{"compound": "clean C54-TiSi2(001)", "system": "acetylacetone (enol) adsorbed, cell footprint 1.57 nm²", "method": "optB88-vdW//r2SCAN+rVV10", "remark": "not checked against measurements; the slab has a lower form", "adsorption energy of the intact molecule, negative when bound [eV]": -2.38}
{"compound": "amorphous HfO2 surface with an OH density of 6.7 nm⁻²", "system": "HfI4 adsorbed on a full inhibitor layer of butanethiol (bound by BuSH + OH* → C4H9S* + H2O; 3.3 per nm²), less one molecule per cell,, at a gas pressure of 10 Pa, in a 1.19 nm² simulation cell", "method": "transition-state theory on r2SCAN+rVV10", "remark": "not checked against measurements; one patch of a glass that a learned potential made; with estimated vibrations", "log10 of the equilibrium site occupancy (fraction of sites) by the intact molecule at 250 °C, neglecting reactions": -0.1}
{"compound": "P63mc ZnO containing 1.2×10²¹ cm⁻³ of In_Zn substitutional defects (2.78% of Zn sites)", "system": "neutral dopants in a periodic supercell, undoped r2SCAN lattice parameters, without SOC", "method": "r²SCAN", "remark": "not checked against measurements", "electron–dopant scattering potential (rms matrix element × cell volume) for states 0.60 Å⁻¹ apart and 1.05 eV from the band edge [eV Å³]": 99}
{"compound": "Al(C2H5)F adsorbed on Al/Ni-terminated NiAl(110)", "method": "rev-vdW-DF2", "adsorbate net charge from Bader charge analysis [e]": 0.26, "adsorbate-induced work function change, one adsorbate per 0.94 nm² [eV]": -0.24, "highest adsorbate normal-mode frequency (harmonic approximation) [cm^-1]": 2978}
{"compound": "xenon–gold neutral-atom pair in isolation", "system": "lowest electronic state found, relative to the separated-atom limit", "method": "scalar-relativistic MP2", "remark": "not checked against measurements", "pair potential V(r) at r = 0.45 Å [eV]": 6315.3, "pair potential V(r) at r = 0.5 Å [eV]": 4581.3, "pair potential V(r) at r = 0.6 Å [eV]": 2574.5, "pair potential V(r) at r = 0.7 Å [eV]": 1494.6, "pair potential V(r) at r = 1 Å [eV]": 361.0, "pair potential V(r) at r = 1.1 Å [eV]": 230.2}
{"compound": "gaseous YHEt2⁺", "system": "doublet, rearranged, cation of: diethylhydridoyttrium", "method": "ωB97X-D3(BJ)", "Y-H distance (min.) [Å]": 1.933, "Y-C distance (min.) [Å]": 2.226}
{"compound": "ligand exchange [Zn(H2O)6]²⁺ + C6H4O2²⁻ ⇄ [Zn(C6H4O2)(H2O)4]⁰ + 2 H2O in aqueous medium", "system": "ligand, in any protonation state: catecholate", "method": "ωB97M-V/SMD//B3LYP-D4 with 12 explicit outer waters plus a DLPNO-CCSD(T) correction found without them", "remark": "the same calculation in ωB97M-V/SMD missed its lab check; the method's mean absolute error on like measurements is 2.3 log units", "log₁₀ K_bind (25 °C)": 13.7}
{"compound": "otherwise H-covered Si(001) with a (2×1) reconstruction", "system": "reaction SnH3* + H* → SnH2* + H2(g) (elimination from an adsorbed fragment; the group's H leaves with the other site's H) at neighbouring atoms of two dimers in one row (Ge-SnH3 and Ge-H), cell cross-section 2.36 nm² parallel to the surface", "method": "r2SCAN+rVV10", "remark": "not checked against measurements", "ΔE_r at the best site identified, products at infinite separation [eV]": 0.47}
{"compound": "bare Ru(0001)", "system": "reaction HfCp(NMe2)3 → Hf(C5H5)(NMe2)2* + NMe2* (HfCp(NMe2)3 = (cyclopentadienyl)tris(dimethylamido)hafnium) at a full inhibitor layer of ethanethiol (bound by EtSH → C2H5S* + ½ H2; 6.3 per nm²), less one molecule per cell,, 1.57 nm² cell", "method": "r2SCAN+rVV10", "remark": "not checked against measurements; from a constrained structure, not a true saddle", "transition-state energy relative to the separated reactants [eV]": 3.97, "transition-state energy relative to the adsorbed state [eV]": 4.75, "ΔE_TS, inhibited minus uninhibited surface, each at its best site [eV]": 6.46}
{"compound": "clean Mo(110) surface", "system": "reaction Hf(NMe2)4 → C8H23HfN4* + H* (by C-H scission; Hf(NMe2)4 = tetrakis(dimethylamido)hafnium) at a full inhibitor layer of bis(dimethylamino)dimethylsilane (bound by SiMe2(NMe2)2 → SiC6H17N2* + ½ H2; 2.0 per nm²), less one molecule per cell,, cell footprint 1.54 nm²", "method": "r2SCAN+rVV10", "remark": "an unconfirmed saddle; the inhibitors move aside, over an unknown barrier", "length of the reacting C–H bond in the transition-state structure [Å]": 1.50, "length of the reacting H–Mo bond in the transition-state structure [Å]": 1.82, "length of the reacting C–Mo bond in the transition-state structure [Å]": 2.47}
{"compound": "tungsten", "space_group": "Im-3m", "system": "free-standing 1.79 nm thick (110) film, 8-monolayer film, J ∥ [001], 300 K", "method": "RPBE on rescaled r2SCAN geometries", "remark": "not checked against measurements", "ballistic conductance per unit width [G₀/nm]": 25.3, "ballistic electrical conductance divided by cross-section area [×10¹⁵ S/m²]": 1.08, "ballistic conductance per unit area relative to bulk": 1.20, "conductivity normalised by its bulk value at the same constant τ": 1.03}
{"compound": "gaseous RuH2(PF3)2", "system": "name: dihydridobis(trifluorophosphine)ruthenium", "method": "ωB97X-D3(BJ)", "Hirshfeld atomic charge of Ru [e]": 0.14, "Hirshfeld charge per H atom [e]": -0.06, "Hirshfeld charge on each trifluorophosphine ligand [e]": -0.01}
{"compound": "P21/c monoclinic phase of HfO2 with Ba dopants at 3.12% of cation sites and charge-neutralizing O vacancies at 1.56% of sites", "system": "in-plane cell vectors of the polar phase's (111) plane scaled by -1% biaxial strain, own orientation of lowest energy, one special quasi-random Hf31BaO63 cell", "method": "r2SCAN+rVV10", "effective coordination number of Ba": 5.7, "mean bond length around Ba [Å]": 2.535, "effective coordination number of Hf": 6.2, "mean bond length around Hf [Å]": 2.110, "effective coordination number of O": 3.2, "mean bond length around O [Å]": 2.114}
{"compound": "sinoite (disilicon dinitride oxide)", "system": "V_N, charge +2, spin 1/2, about C1 symmetry, nucleus: Si with 1 O at 1.62 Å and 3 N at 1.71 to 1.75 Å, 2.91 Å from the atom with the most spin", "method": "HSE", "remark": "this charge is never the stable one; the isotropic part lacks core polarization", "²⁹Si a_iso [MHz]": -12.9, "anisotropic ²⁹Si hyperfine constant b (A∥ = a + 2b) [MHz]": -1.30}
{"compound": "TS2 of the aqueous Si(CH2SiH3)(OH)2-NHSiH3 + H2O reaction assisted by H3PO4 (Si–N cleavage, cluster model of SiCN)", "system": "3 further explicit waters, etchant at 1 mol/L, associative path; at this point: H transfer", "method": "B3LYP-D4/C-PCM", "internuclear distance of the scissile Si–N bond to the leaving group [Å]": 2.066, "imaginary frequency magnitude [cm^-1]": 637}
{"compound": "gas-phase reaction HfCp2Cl2 + HOSiH2OSiH2OH → Hf(OSiH2OSiH2OH)Cp2Cl + HCl", "system": "path: proton relay through the neighboring OH; second reactant: a molecular model of a pair of neighbouring silanols; surface modeled: silica", "method": "transition-state theory with Eckart tunneling on PW6B95-D3(BJ)//ωB97X-D3(BJ)", "remark": "not checked against measurements; the direct proton transfer may be lower", "log₁₀ of the rate coefficient in cm³ molecule⁻¹ s⁻¹ at 100 °C in the high-pressure limit": -20.0, "log₁₀ of the rate coefficient in cm³ molecule⁻¹ s⁻¹ at 200 °C in the high-pressure limit": -19.5, "log₁₀ of the rate coefficient in cm³ molecule⁻¹ s⁻¹ at 300 °C in the high-pressure limit": -19.2, "log₁₀ of the rate coefficient in cm³ molecule⁻¹ s⁻¹ at 400 °C in the high-pressure limit": -19.0}
{"compound": "β-Si3N4(0001) terminated by 6.0 NH2 and 6.0 NH per nm², after substitution of 4.0 NH2 per nm² by F", "system": "simulation cell with a 1.50 nm² cross-section parallel to the surface", "method": "RPBE//r2SCAN+rVV10", "ΔE_vac vs. the unmodified surface (referenced to the potential deep in the slab) [eV]": 1.19}
{"compound": "a free-standing (001) film of 6 cation layers cut from monoclinic (P21/c) Hf0.5Zr0.5O2", "system": "Hf and Zr in alternate planes, with 4 H2O taken up on each face per 27 Å² cell", "method": "one-shot HSE06 on r2SCAN+rVV10 orbitals and geometries", "remark": "this method missed its lab check; some molecules are loosely bound and turn easily; sensitive to the arrangement of H; the k-mesh can miss a band edge", "ionisation potential from the bulk valence band maximum at the higher-vacuum-level face [eV]": 7.50, "IP (bulk VBM, lower-vacuum-level side) [eV]": 6.06}
{"compound": "antipolar orthorhombic (Pbca) ZrO2 with Ce on 18.8% of the cation sites", "system": "stress-free, one quasi-random Zr26Ce6O64 cell", "method": "GGA-PBEsol", "shortest pseudocubic lattice parameter [Å]": 5.118, "middle pseudocubic lattice parameter [Å]": 5.151, "length of the longest pseudocubic cell edge [Å]": 5.290}
{"compound": "the reaction SiHOC(CH3)(CHC(CH3)(O))* → SiOC(CH3)(CHC(CH3)(O))* + H* on Ru/Si-terminated CsCl-type RuSi(110)", "method": "harmonic transition-state theory on RPBE//rev-vdW-DF2", "log10 of the rate constant of the forward reaction in s⁻¹ at 200 °C": 6.6, "log10 of the rate constant of the forward reaction in s⁻¹ at 300 °C": 8.0, "log10 of the rate constant of the forward reaction in s⁻¹ at 400 °C": 9.0, "log10 of the reverse rate constant in s⁻¹ at 300 °C, per site at unit coverages": 3.9}
{"compound": "gaseous Ir(NH2)3", "system": "name: triamidoiridium", "method": "binary-encounter-Bethe (BEB) theory on Hartree-Fock orbitals with an ωB97M-V threshold", "remark": "not checked against measurements; Hartree-Fock's electronic state may differ from DFT's", "⟨σ_ion v⟩ for Maxwellian electrons at kT_e = 2 eV [m³/s]": 7.5e-16, "⟨σ_ion v⟩ for Maxwellian electrons at kT_e = 3 eV [m³/s]": 4.6e-15, "⟨σ_ion v⟩ for Maxwellian electrons at kT_e = 5 eV [m³/s]": 2.4e-14, "⟨σ_ion v⟩ for Maxwellian electrons at kT_e = 10 eV [m³/s]": 1.1e-13}
{"compound": "model ruthenium native oxide, disordered RuO2 on Ru(0001), OH density 3.8 per nm²", "system": "reaction [C2H3O2]* + HfCl4 → Cl* + [C2H3O2]HfCl3* at a full inhibitor layer of acetic acid (bound by AcOH + OH* → C2H3O2* + H2O; 3.8 per nm²), at a gas pressure of 10 Pa, in a 1.57 nm² simulation cell", "method": "transition-state theory on r2SCAN+rVV10", "remark": "not checked against measurements; from a constrained structure, not a true saddle; one patch of a glass that a learned potential made; other bonds change too; the product can fall back, so it assumes a further step that takes 1 s; with estimated vibrations", "log10 of net reaction events per site per second at 150 °C, disregarding competing reactions": -20.3, "log10 of net reaction events per site per second at 250 °C, disregarding competing reactions": -16.4, "log10 of net reaction events per site per second at 350 °C, disregarding competing reactions": -13.8}
{"compound": "Au", "space_group": "Fm-3m", "system": "Mo on Au's site at the intrinsic stacking fault on (111)", "method": "r²SCAN", "local magnetic moment on Mo in the site adjacent to the fault plane [μ_B]": 2.53, "magnetic moment of Mo far from the fault [μ_B]": 2.42}
{"compound": "H/Si(001)-(2×1) (fully covered apart from the reacting sites)", "system": "band of the bend of SiH bonded to Cl and two Si (the higher in wavenumber of 2 such; one mode per cell) at the reacting site before the step Cl* + H* → HCl(g) (with both atoms from the first of two neighbouring top atoms that aren't dimerised (SiH-Cl and SiH-H); each site atom also has an outer H), cell covering 2.4 square nanometres", "method": "r2SCAN+rVV10", "harmonic normal-mode frequency [cm^-1]": 772, "harmonic frequency ω of the deuterated analog (D for H) [cm^-1]": 565}